DFT results

Crystal	Space group	System	Theory	Remark	Result
NbFeO4	#12	-	r2SCAN+U	-	site magnetic moment (max.) 3.93 μ_B; magnetization 0.00 T; energy by which FM order is favored over the best competing order -86 meV per magnetic atom
LuSeI	#59	(001) surface plane	DFT-r2SCAN	-	surface formation energy 0.02 J/m2
InZnHgLiS4	#82	-	r2SCAN+rVV10	-	computed electronic band gap 1.76 eV
ZrMgF6	#14	-	DFT-r2SCAN	-	ΔHf -3.99 eV per atom
FeRuIrGe	P21/m	(10-1) surface, slab: large	DFT-r2SCAN	-	E_ads(F) from r2SCAN -0.48 eV
Ni4CuO5	#58	-	r2SCAN+U	-	ΔHf -1.12 eV per atom
Mg4CsP3	#123	-	DFT-r2SCAN	-	atomic volume 25.3 Å^3/atom
AlHg2Pt5Si7	#160	-	DFT-r2SCAN	-	mass per unit volume 10.33 g/cm3; E_compound − E_competing phases 62 meV per atom; cohesive energy per atom 4.85 eV per atom; DOS at the Fermi level 0.26 per eV per atom
Au2Ti	#139	-	DFT-r2SCAN	-	site magnetic moment (max.) 0.66 μ_B; magnetization 0.00 T; magnitude of the spin polarization at the Fermi level 0.00 %; energy by which FM order is favored over the best competing order -19 meV per magnetic atom
Cs16W7O29	Pm	-	DFT-HSE06	-	computed electronic band gap 2.98 eV
Mo2NiO7	#13	-	r2SCAN+U+rVV10	-	mass per unit volume 5.41 g/cm3; E_compound − E_competing phases 41 meV per atom
Os3Zr3BP2	#189	-	DFT-PBEsol	-	total magnetic moment per atom 0.00 Bohr magnetons per atom
Mg5TeSe3S	P21	-	DFT-r2SCAN	-	lowest energy change on exchanging the positions of two dissimilar atoms 1.75 eV
Li2MgNi2	R-3m	-	DFT-PBEsol	-	ΔHf 0.04 eV per atom
Ta19Pt3Zn8	Cm	(201) surface	DFT-r2SCAN	-	surface formation energy 2.42 J/m2
TaTiGdO6	#14	elements: metals	DFT-r2SCAN	-	lowest energy change on exchanging the positions of two dissimilar atoms 0.15 eV
Ir2YCs3Te6	#12	(001) surface plane	DFT-r2SCAN	about 2.2 eV more on a face of like energy	depth of the valence band maximum below the vacuum level in semilocal DFT 0.94 eV; semilocal EA -0.10 eV
ZnCo4Zr7As8	#156	-	DFT-r2SCAN	-	atomic volume 18.5 Å^3/atom
tetragonal WNiSr2O6	-	-	DFT-r2SCAN	-	oxygen evolution overpotential η 0.89 V; reaction Gibbs energy ΔG of the OH-to-O step 2.12 eV; free energy of adsorption ΔG_ads of OH 0.40 eV; absolute difference between 1.6 eV and the free energy change of the OH-to-O step 0.52 eV
Co3Mn2As	#164	-	DFT-r2SCAN	-	ΔHf -0.21 eV per atom
ScMg7	P-43m	-	DFT-r2SCAN	-	atomic volume 22.8 Å^3/atom
LaTi3NbN5	Pmmn	(103) surface	DFT-r2SCAN	-	surface formation energy 1.23 J/m2
Rh11Gd5	#156	neutral missing Rh atom (v_Rh), Rh-rich	DFT-r2SCAN	-	formation energy E_f 0.39 eV
wolframite InTaO4	P2/c	-	DFT-HSE06	-	minimum direct CB1–CB2 splitting near the CBM (HSE06, up to 5 eV) 0.13 eV
Sr3Fe2TiO8	P4/mmm	-	r2SCAN+U	-	elastic shear modulus 77 GPa; E-modulus 196 GPa
Al2CuRh	#225	(110) surface plane	r2SCAN+rVV10	-	vacuum work function 4.86 eV
K2SiO3	Cmce	-	DFT-HSE06	-	computed electronic band gap 6.08 eV
Mo8WRb8Sb6TeO48	#5	(100) surface plane	DFT-r2SCAN	-	surface formation energy 0.68 J/m2
SrGe4O9	#150	-	DFT-HSE06	-	static k value 13.2
B3AsO6	#19	-	a learned potential, on slabs that it relaxed and DFT didn't	-	area-weighted surface energy of the Wulff shape (MLIP-relaxed slabs, no DFT relaxation) 0.22 J/m2; Wulff area fraction of the main facet family from slabs relaxed with a machine-learning potential but not with DFT 67 %; flatness of the equilibrium crystal shape from slabs relaxed with a machine-learning potential rather than DFT 1.44; elongation of the equilibrium crystal shape from slabs relaxed with a machine-learned potential rather than DFT 1.94; ECS sphericity from MLFF-relaxed slabs without DFT relaxation 0.75
Al3W8N16	R-3m	-	DFT-r2SCAN	-	ΔHf -0.65 eV per atom
Co8Mn7CrS16	P-4	-	DFT-r2SCAN	the magnetic order is undecided	site magnetic moment (max.) 4.09 μ_B; magnetization 0.39 T; energy by which FM order is favored over the best competing order -219 meV per magnetic atom